According to rev-vdW-DF2, Cd2Ba2P2BrCl (Pm, monoclinic) has a formation energy referenced to the R3m phases of BaCdPCl and BaCdPBr of 1.195 meV/atom.